Calculated properties

| Formula | Space group | System | expt. | Method | Remark | Calculated E_gap [eV] |
|---|---|---|---|---|---|---|
| GeSSb2Te3 | - | 2D slab | - | GGA-PBEsol | - | 0.31 |
| CdMgS4Se2Zn4 | C222 | - | - | HSE06@PBE | - | 2.57 |
| GeSi5 | I-4m2 | (100) slab, slab thickness 5.8 Å, H-passivated | - | WC | - | 1.37 |
| CsI | - | (110) film, about 11 Å thick | - | HSEsol | - | 4.38 |
| w-boron nitride | - | - | BN (hexagonal, P63/mmc): band gap 6.4 eV (approximate) | GW (G0W0@PBE) | - | 6.74 |
| CdMgO6Zn4 | P3 | - | - | GW (G0W0@PBE) | - | 1.92 |
| TiPdSi2 | Pmc21 | (010) surface, 14.3 Å film | - | LDA | - | 0.00 |
| HgTe (mercury telluride) | - | (110) thin film, ≈12 Å thick, Te → S substitution at the outermost Te sites | - | GGA-PBEsol | doubtful: the gap is so narrow that the bands may be crossed or inverted | 0.06 |
| GaN | - | (110) film, about 11 Å thick, with Al for the outermost Ga | - | MS2 | - | 1.85 |
| CuPt-ordered In0.5Ga0.5P | - | (11-20) slab, film thickness 8.1 Å | bulk In0.5Ga0.5P (CuPt-ordered, R3m): band gap 1.85 eV (298 K, ordered alloy, smallest gap observed) | GGA-PBEsol | - | 1.38 |
| H-lanthanum borate | - | (010) slab, film thickness 10.3 Å | - | HSE06@PBE | - | 6.35 |
| NiPd3 | C2/c | (001) slab, film thickness 8.8 Å | - | GGA-PBEsol | - | 0.00 |
| ordered In0.5Ga0.5As | Cm | (010) slab, film thickness 8.3 Å | In0.5Ga0.5As (alloy): band gap 0.8 eV (polycrystal, 100 K, direct, n = 5e16 to 2.5e18 cm-3, photoconductivity) | r²SCAN+D3(BJ) | - | 1.31 |
| GeMo | P213 | (001) slab, film thickness 10.0 Å | - | GGA-PBE | - | 0.00 |
| ordered Sc0.25In0.25Al0.25Ga0.25N | Pm | - | - | GW (G0W0@PBE) | - | 2.81 |
| Cu (copper) | - | (111) slab, film thickness 12.6 Å | bulk Cu (Fm-3m): band gap 0 eV (a metal, no gap) | revPBE | - | 0.00 |